Calculated properties

amorphous InGaZnO4 (cooled at 270 K/ps), O atom (bonded to 2 Ga and 2 Zn; 2.61 Å from the defect) at an O vacancy (charge 0; the missing O was bonded to 1 In, 2 Ga and 1 Zn; nearest metals In at 1.2 Å, Ga at 1.7 Å, Ga at 2.3 Å, Zn at 2.6 Å and In at 3.6 Å) | r2SCAN (remark: not checked against measurements; a learned potential made the glass; with the core hole its sign may differ) | initial-state O 1s binding-energy shift (relative to its element's mean in the defect-free film): -0.20 eV | initial-state O 1s binding-energy shift (relative to the same atom without the defect): 0.14 eV